DFT results

formula	case	functional	remark	isotropic ¹¹⁹Sn hyperfine coupling constant A_iso [MHz]	¹¹⁹Sn dipolar hyperfine coupling T (A∥ = a_iso + 2T) [MHz]
rutile SnO2	nitrogen-for-oxygen substitution adjacent to a zinc-for-tin substitution, charge 0, spin 1/2, about C1 symmetry, nucleus: Sn with 5 O at 2.03 to 2.08 Å and 1 N at 2.17 Å, 2.17 Å from the atom with the most spin	r2SCAN on HSE06 geometries	the isotropic part lacks core polarization	294	7.67